Simulation summary

## LiNiSnO₄ (#74), temperature: 300
Boltzmann equation in r2SCAN+U results
mean relative phonon linewidth at 300 K (r2SCAN+U): 2.5 %
relative contribution of phonon coherences to the lattice thermal conductivity at 300 K (BTE, r2SCAN+U): 3.31 %

## spinel MnFe₂O₄, temperature: 300
Boltzmann equation in r2SCAN+U results
mean relative phonon linewidth at 300 K (r2SCAN+U): 1.9 %
relative contribution of phonon coherences to the lattice thermal conductivity at 300 K (BTE, r2SCAN+U): 3.04 %